Crystal  Functional  Remark  Base-10 logarithm of the doping limit per cm³
SnS, doped with 10^18.3 cm⁻³ Na, grown at 350 °C with anion share 1  HSE (33% exact exchange) defect energies in mass action  in holes, at the solubility limit  19.25